First-principles data

Within r2SCAN, OsPrPO(100) [P4/nmm] (terminated by OsPrPO over OsPrPO) is found to have a direction-averaged surface stress (tensile positive) of 0.8 N/m.
A random alloy of Sn0.619Ge0.381O2 [P42/mnm] was studied in r2SCAN, where its formation energy from the elements equals -1.8 eV per atom.
Within r²SCAN with HSE06 band edges, nitrogen substituting for oxygen in magnesium ditantalate (MgTa2O6) [Pbcn] (8d site (0.24, 0.37, 0.42)) is found to have a zero-phonon energy for electron capture at a centre of charge 0 of 3.48 eV, a relaxation energy for electron capture in charge state 0 of 1.23 eV, a mean energy of the phonons coupled to electron capture by a center of charge 0 of 56 meV, a lower-bound estimate of the Huang–Rhys parameter S for electron trapping in charge state 0 of 21.8, a classical activation energy for non-radiative electron capture by a centre of charge 0 of 1.03 eV and a PL peak position for radiative electron capture by the 0 charge state of 2.25 eV.
Within r2SCAN, a neutral niobium vacancy in L12 Rh3Nb (at the Nb-rich extreme) is found to have a ΔEf without atomic relaxation of 4.30 eV and a ΔM_tot of 0.0 μ_B.
Be2(AsO4)(OH)·2H2O [P21/c] was studied in HSE06, where its computed band gap of the monolayer equals 6.43 eV.
Phosphorus substituting for silicon next to a silicon vacancy in zirconium(IV) silicate (ZrSiO4) [I41/amd] was studied in HSE06 (remark: the host may rearrange around P_Si–v_Si(+2); P_Si–v_Si(+1) can rearrange into a lower defect; the host may rearrange around P_Si–v_Si(+1); P_Si–v_Si can rearrange into a lower defect; a lower state of P_Si–v_Si(+2) may be missing), where its ε(+2/+1) − Ev equals 1.34 eV and its Ec − ε(+2/+1) equals 5.11 eV.
Within r²SCAN+U, the (100) surface of Fe(SeO3)F [P21/c] (ending in O over Se) is found to have a computed surface electronic gap of 2.14 eV.
TaTmSr2O6(001) [P21/c] (terminated by O over 2 Sr, from the bulk band edges) was studied in HSE06 (remark: 4f levels left out), where its ionization energy equals 5.2 eV.
Within PBE0, sulfur substituting for oxygen next to a fluorine interstitial defect in monoclinic hafnium(IV) oxide (remark: S_O–F_i(+5) can rearrange into a lower defect; the host may rearrange around S_O–F_i(+5); S_O–F_i(+5) may not be converged; S_O–F_i(+3) can rearrange into a lower defect; S_O–F_i can rearrange into a lower defect; the host may rearrange around S_O–F_i(+3)) is found to have an ε(+5/+3) − Ev of 1.69 eV.
A hydrogen interstitial defect in Hf2TeS6 [C2/m] was studied in DD-RSH-CAM, where its ε(+1/-1) − Ev equals 1.46 eV and its Ec − ε(+1/-1) equals 0.39 eV.
Within HSE06, InTb3S6(110) [Pnnm] (terminated by a half-occupied layer of In2S4 over S, from the bulk band edges) (remark: 4f levels left out) is found to have an ionization energy of 6.7 eV.
IrNbS4(001) [Pmn21] (terminated by S over S, S, S and Nb2Ir2, from the bulk band edges) was studied in HSE06, where its electron affinity (EA) equals 5.5 eV.
Al on Si's site next to In on Si's site in diamond cubic Si [Fd-3m] was studied in HSE06, where its association energy (Al_Si^-1 + In_Si^0 + h⁺ ⇌ (Al_Si-In_Si)^0, positive = bound) equals 0.89 eV, its association energy (Al_Si^-1 + In_Si^0 ⇌ (Al_Si-In_Si)^-1, positive = bound) equals 0.26 eV and its association energy (Al_Si^-1 + In_Si^-1 ⇌ (Al_Si-In_Si)^-2, positive = bound) equals -0.73 eV.
Sr2BaO3(10-10) [P-3m1] (terminated by a half-occupied layer of BaO over SrO, from the bulk band edges) was studied in HSE06, where its ionization energy equals 4.4 eV.
Within r²SCAN+rVV10 with HSE06 band edges, a potassium vacancy in ZnK4As2 [R-3m] (on the 6c site with fractional coordinates (0, 0, 0.21)) (remark: further charges may be stable) is found to have an ε(0/-1) − Ev of 0.71 eV and an Ec − ε(0/-1) of 0.72 eV.
Cd on Zn's site in CdZn3Se4 [Amm2] (site 2a at 0 0 0.5, in the growth that favours it most) was studied in r²SCAN+rVV10 with HSE06 band edges, where its defect formation energy at mid-gap equals -0.05 eV.
Sulfur substituting for fluorine in Au2CsF7 [C2/c] (4e site, x = 0, y = 0.68, z = 0.25, in the growth limit that most favours the defect) was studied in r²SCAN with HSE06 band edges, where its defect formation energy at mid-gap equals 4.70 eV.
Within r²SCAN+rVV10, GdNO5H2(100) [P21] (terminated by 2 O over H) is found to have an E_surf of 0.5 J/m2.
Within r²SCAN+rVV10 with HSE06 band edges, iodine substituting for tellurium in sulvanite-type NbCu3Te4 (under the most favorable growth conditions for the defect) (remark: further charges may be stable) is found to have a ΔEf(q = +1) with the Fermi energy at the VBM of 0.57 eV, a ΔEf(q = 0) with the Fermi energy at the VBM of 1.65 eV and a ΔEf(q = -1) with the Fermi energy at the VBM of 3.30 eV.
The (110) surface of Sr4Fe3RuO12 [P4/mmm] (ending in Sr4O4 over Fe3RuO8) was studied in r2SCAN, where its electron work function equals 2.8 eV.
Within HSE06, ordered CdTe0.5Se0.5(10-12) [P3m1] (terminated by a half-occupied layer of Se over Cd, from the bulk band edges) is found to have an electron affinity (EA) of 5.4 eV.
Nickel substituting for tellurium in CaTe2O5 [P21/c] (reduced coordinates (0.35, 0.14, 0.49), position 4e) was studied in r²SCAN with HSE06 band edges, where its zero-phonon line (ZPL) for hole capture at q = -2 equals 2.37 eV, its reorganization energy for hole capture by the q = -2 defect equals 1.10 eV, its average vibrational quantum for hole capture by a center of charge -2 equals 49 meV, its lower bound on the HR factor for hole capture at charge -2 equals 22.5, its classical hole capture barrier from the configuration coordinate diagram (initial charge -2) equals 0.37 eV and its emission peak energy for radiative hole capture in charge state -2 equals 1.27 eV.
Within r²SCAN with HSE06 band edges, an oxygen vacancy in V4Bi6CaO20 [P-1] (lattice site 2i, frac. coords [0.06, 0.81, 0.42]) (remark: further charges may be stable) is found to have an ε(+2/+1) − Ev of 3.08 eV, an Ec − ε(+2/+1) of 0.90 eV, an ε(+1/0) − Ev of 3.34 eV and an Ec − ε(+1/0) of 0.64 eV.
Within r²SCAN with HSE06 band edges, Mn on Be's site in Be2PN3 [Cmc21] is found to have a zero-phonon energy for electron capture at a centre of charge +1 of 4.01 eV, a relaxation energy for electron capture in charge state +1 of 0.85 eV, a mean energy of the phonons coupled to electron capture by a center of charge +1 of 91 meV, a lower-bound estimate of the Huang–Rhys parameter S for electron trapping in charge state +1 of 9.4, a classical activation energy for non-radiative electron capture by a centre of charge +1 of 2.92 eV and a PL peak position for radiative electron capture by the +1 charge state of 3.16 eV.